r²SCAN+rVV10 predicts that Sn<sub>4</sub>CrC<sub>5</sub> (P3m1) has a cell volume per atom of 15.1 A^3/atom.